Calculated properties

At the DFT (LDA) level, MnTiTe4 (No. 164) shows a bulk modulus of 41 GPa.